Computed values

According to HSE06 hybrid DFT, B<sub>2</sub>Co<sub>3</sub>Zn<sub>2</sub> [Cmmm, orthorhombic] (AFM stacking of FM (001) layers) (remark: doubtful: the cell isn't fully relaxed) has a theoretical band gap of 0.00 eV.

According to SevenNet-l3i5 (machine-learned potential), Ag<sub>2</sub>Au<sub>2</sub>Ga [P4/mbm, tetragonal] has a ΔE (vs. C2/c phase) of 34.98 meV atom⁻¹.

At the PET-OMat-S (machine-learned potential) level, Ni<sub>2</sub>Rh<sub>4</sub>TaW [C2, monoclinic] shows a heat of formation of -0.37 eV/atom.

According to r²SCAN+rVV10, SeSiW [P4/nmm, tetragonal] has a volumetric mass density of 9.212 g/cm^3, an average nearest-neighbor distance ⟨d<sub>NN</sub>⟩ of 2.528 angstrom, a lattice constant a of 3.337 angstrom, a unit-cell parameter c of 9.419 angstrom and a ⟨d<sub>NN</sub>⟩ (W site, 8-fold coordination) of 2.612 angstrom.